We ran r²SCAN on rhombohedral Ge<sub>9</sub>C (R3m) (-0.8% uniaxial strain along [0001]) and found that its cell parameter a is 3.889 angstrom, its lattice constant c is 47.18 angstrom, its crystal density is 5.367 g/cm³, its avg. NN distance r<sub>NN</sub> is 2.311 angstrom, its smallest first-neighbour distance of germanium is 1.981 angstrom and its largest Ge–ligand distance in the first coordination shell is 2.441 angstrom.
We ran r²SCAN on GaAl3As3Sb (Pmm2) and found that its cell parameter a is 4.104 angstrom, its unit-cell edge length b is 4.105 angstrom, its lattice constant c is 11.59 angstrom, its crystal density is 4.228 g/cm³ and its avg. NN distance r<sub>NN</sub> is 2.495 angstrom.
When trigonal In<sub>2</sub>Ga<sub>2</sub>S<sub>3</sub>Te (P3m1) is calculated with r²SCAN+D3(BJ), the cell parameter a is 3.854 angstrom, the lattice constant c is 16.30 angstrom, the crystal density is 4.696 g/cm³ and the avg. NN distance r<sub>NN</sub> is 2.513 angstrom.
We ran r²SCAN on L12 PdCu<sub>3</sub> (Pm-3m) (at 4.5 GPa) and found that its cell parameter a is 3.641 angstrom, its crystal density is 10.22 g/cm³, its avg. NN distance r<sub>NN</sub> is 2.575 angstrom, its smallest first-neighbour distance of copper is 2.575 angstrom, its largest Cu–ligand distance in the first coordination shell is 2.575 angstrom and its volume strain ε<sub>V</sub> is -2.473 %. Measurements on PdCu3 (L1_2 (AuCu3 type), Pm-3m) at ambient pressure find a = 3.7 Å (composition approximate).
When BaZrN2 (I-42d) is calculated with r²SCAN, the cell parameter a is 6.003 angstrom, the lattice constant c is 8.627 angstrom, the crystal density is 5.481 g/cm³, the avg. NN distance r<sub>NN</sub> is 2.249 angstrom and the average nearest-neighbor distance around Zr (CN = 4) is 2.078 angstrom.
When tetragonal MgBeZn<sub>2</sub>O<sub>4</sub> (I-42m) is calculated with r²SCAN, the cell parameter a is 4.389 angstrom, the lattice constant c is 8.615 angstrom, the crystal density is 4.564 g/cm³ and the avg. NN distance r<sub>NN</sub> is 1.786 angstrom.
When monoclinic ordered Sc<sub>0.5</sub>Al<sub>0.5</sub>N (P2/m) is calculated with r²SCAN, the cell parameter a is 5.261 angstrom, the unit-cell edge length b is 3.033 angstrom, the lattice constant c is 7.435 angstrom, the crystal density is 4.198 g/cm³, the avg. NN distance r<sub>NN</sub> is 2.098 angstrom and the lattice parameter β (conventional cell) is 90.42 degrees.
When trigonal La<sub>3</sub>LuO<sub>6</sub> (P3m1) (at 5 GPa) is calculated with HSE, the cell parameter a is 3.816 angstrom, the lattice constant c is 11.80 angstrom, the crystal density is 7.670 g/cm³, the avg. NN distance r<sub>NN</sub> is 2.331 angstrom, the smallest first-neighbour distance of lutetium is 2.146 angstrom and the largest Lu–ligand distance in the first coordination shell is 2.244 angstrom.
We ran r²SCAN on YRuP (P-62m) and found that its cell parameter a is 6.844 angstrom, its lattice constant c is 3.767 angstrom, its crystal density is 7.203 g/cm³ and its avg. NN distance r<sub>NN</sub> is 2.626 angstrom.
When cubic InB<sub>3</sub>N<sub>4</sub> (P-43m) (at 6 GPa) is calculated with r²SCAN, the cell parameter a is 3.984 angstrom, the crystal density is 5.337 g/cm³, the avg. NN distance r<sub>NN</sub> is 1.699 angstrom, the smallest first-neighbour distance of nitrogen is 1.662 angstrom, the largest N–ligand distance in the first coordination shell is 1.662 angstrom and the volume strain ε<sub>V</sub> is -2.040 %.
We ran r²SCAN on tetragonal aluminum thiophosphate (I-4) (+1% biaxial strain in the (001) plane) and found that its cell parameter a is 5.646 angstrom, its lattice constant c is 8.615 angstrom, its crystal density is 2.252 g/cm³, its avg. NN distance r<sub>NN</sub> is 2.086 angstrom, its smallest first-neighbour distance of phosphorus is 2.049 angstrom and its largest P–ligand distance in the first coordination shell is 2.049 angstrom.
When trigonal CV<sub>2</sub> (P-3m1) (+2% uniaxial strain along [0001]) is calculated with r²SCAN, the cell parameter a is 2.867 angstrom, the lattice constant c is 4.592 angstrom, the crystal density is 5.785 g/cm³, the avg. NN distance r<sub>NN</sub> is 2.021 angstrom, the smallest first-neighbour distance of vanadium is 2.021 angstrom and the largest V–ligand distance in the first coordination shell is 2.021 angstrom. In the lab, unstrained CV2 (Mo2C type, P-3m1) shows a density of 5.75 g/cm³ (x-ray). In the lab, unstrained CV2 (Mo2C type, pseudohexagonal, P-3m1) shows a = 2.906, c = 4.597 Å.